At the PBEsol level, a neutral vacancy on the nitrogen sublattice (VN) (next to 2 Ge, 1 Si and 1 Sn) in Ge4SnSiN8 (R3m) (28-atom host supercell) shows a mean outward displacement of first-shell atoms from the defect site of -0.008 Å and a largest displacement magnitude among host-lattice atoms of 0.388 Å.
According to r²SCAN+D3(BJ), a neutral Ga vacancy (site 2 of 3) in InGa3Te2S2 (P3m1) (32-atom cell) has a mean outward displacement of first-shell atoms from the defect site of -0.308 Å and a largest displacement magnitude among host-lattice atoms of 0.910 Å.
According to PBEsol, a neutral vacancy on the mercury sublattice (VHg) in CdHgZnTe3 (P3m1) (24-atom host supercell) has a mean outward displacement of first-shell atoms from the defect site of -0.302 Å and a largest displacement magnitude among host-lattice atoms of 0.306 Å.
At the PBEsol level, a neutral vacancy on the silicon sublattice (VSi) in LaZn3Si2 (P6/mmm) (36-atom host supercell) shows a mean outward displacement of first-shell atoms from the defect site of -0.054 Å and a largest displacement magnitude among host-lattice atoms of 0.142 Å.
According to PBEsol, a neutral vacancy on the manganese sublattice (VMn) in CdMnS2 (R3m) (28-atom host supercell) has a mean outward displacement of first-shell atoms from the defect site of 0.148 Å and a largest displacement magnitude among host-lattice atoms of 0.256 Å.
At the LDA level, a neutral Al vacancy (next to 3 Ru) in RuNiAl6 (P-6m2) (32-atom cell) shows a mean outward displacement of first-shell atoms from the defect site of -0.019 Å and a largest displacement magnitude among host-lattice atoms of 0.098 Å.
According to r2SCAN, a neutral vacancy on the oxygen sublattice (VO) (site 3 of 3) in BaSrTa2O6 (P4/mmm) (30-atom host supercell) has a mean outward displacement of first-shell atoms from the defect site of -0.010 Å and a largest displacement magnitude among host-lattice atoms of 0.023 Å.
At the PBEsol level, a neutral As vacancy (site 3 of 3) in In4PAs3 (R3m) (32-atom cell) shows a mean outward displacement of first-shell atoms from the defect site of -0.199 Å and a largest displacement magnitude among host-lattice atoms of 0.601 Å.
At the PBE level, a neutral vacancy on the carbon sublattice (VC) in Sn2CGe (P-4m2) (32-atom host supercell) shows a mean outward displacement of first-shell atoms from the defect site of -0.112 Å and a largest displacement magnitude among host-lattice atoms of 0.290 Å.
At the PBEsol level, a neutral vacancy on the oxygen sublattice (VO) (site 3 of 6) in HgZnSeSO8 (Pm) (24-atom host supercell) shows a mean outward displacement of first-shell atoms from the defect site of -0.191 Å and a largest displacement magnitude among host-lattice atoms of 0.261 Å.
According to PBE+D3(BJ), a neutral vacancy on the selenium sublattice (VSe) in WMoS3Se (P3m1) (24-atom host supercell) has a mean outward displacement of first-shell atoms from the defect site of -0.063 Å and a largest displacement magnitude among host-lattice atoms of 0.081 Å.
At the PBEsol level, a neutral niobium-on-palladium antisite defect (NbPd) (site 2 of 2) in D022 NbPd3 (I4/mmm) (36-atom host supercell) shows a mean outward displacement of first-shell atoms from the defect site of 0.014 Å and a largest displacement magnitude among host-lattice atoms of 0.080 Å.
According to LDA, a neutral N vacancy in Ti4CN (Cmmm) (24-atom cell) has a mean outward displacement of first-shell atoms from the defect site of 0.019 Å and a largest displacement magnitude among host-lattice atoms of 0.039 Å.
According to PBEsol, a neutral vacancy (VGe) in Ge (I41/amd) ((001)-oriented, in-plane biaxial strain of +1%, supercell size 32 atoms) has a mean outward displacement of first-shell atoms from the defect site of -0.368 Å and a largest displacement magnitude among host-lattice atoms of 0.374 Å.
At the PBEsol level, a neutral vacancy on the arsenic sublattice (VAs) in SC16 AlAs (32-atom host supercell) shows a mean outward displacement of first-shell atoms from the defect site of -0.257 Å and a largest displacement magnitude among host-lattice atoms of 0.714 Å.
According to PBE+D3(BJ), a neutral vacancy on the tellurium sublattice (VTe) (site 4 of 6) in BiSb3Te6 (Cm) (30-atom host supercell) has a mean outward displacement of first-shell atoms from the defect site of -0.150 Å and a largest displacement magnitude among host-lattice atoms of 0.161 Å.